Calculated properties

crystal, symmetry, method, remark, formation energy [eV atom⁻¹]
HS2Ta, R3m, rev-vdW-DF2, -, -1.00
Ge4MoTaTi6, C2/m, HSE06, -, -0.53
Hf2NNb, Cmmm, MACE-MPA-0 (machine-learned potential), -, -0.75
CdMg2O4Zn, I-42m, rev-vdW-DF2, -, -2.09
PbPtO4, Cmmm, GGA-PBEsol, -, -0.71
BaGa4Pt3, P4/mmm, LDA, -, -0.70
HgZn3STe3, R3m, MACE-MPA-0 (machine-learned potential), -, -0.42
defect chalcopyrite ZnGa2Te4, I-4, PET-OMat-S (machine-learned potential), -, -0.39
BeHgZnTe3, Imm2, PET-OMAD-S (machine-learned potential), -, -0.26
AsGaInP, P2221, MACE-MPA-0 (machine-learned potential), -, -0.30
Cd2Ni2PdZn, I4mm, GGA-PBEsol, -, -0.16
Rb2MgC2O6, R-3m, r²SCAN, -, -2.05
B6NbZr2, P6/mmm, r²SCAN, -, -0.96
Cs2AgRhCl6, Fm-3m, LDA, -, -1.39
Ag3Co3O4, R-3m, GGA-PBEsol, not the ground state; doubtful, -0.03
TaNbPt3, Cmcm, PET-OMAD-S (machine-learned potential), -, -0.62
ordered SrSi1.5Ge0.5, Pmm2, GGA-PBEsol, -, -0.40
Cu3InMg4, P4/mmm, HSE06, -, -0.08
AgAl2Te3I, Cm, GGA-PBEsol, -, -0.41
HfIn6Sc4Ti, I4/mmm, N12, doubtful, -0.36
AuInRhY, Pmmm, rev-vdW-DF2, -, -0.59
ordered HgS0.4Se0.6, Imm2, PET-MAD-S 1.6 (machine-learned potential), -, -0.24
Al2BGaP4, Amm2, PET-OMAD-S (machine-learned potential), -, -0.32
Ge2HfNb2Ta, I4mm, HSE06, -, -0.59